Within r²SCAN, Co$_{7}$Fe$_{4}$Mn$_{4}$Si$_{5}$ in R3m, rhombohedral is found to have an enthalpy of formation of -0.39 eV per atom.